{"formula": "bilayer Ti2PS2", "xc": "r2SCAN+rVV10", "remark": "this method failed a lab check: work of separation", "work of separation W_sep [J/m^2]": 0.371}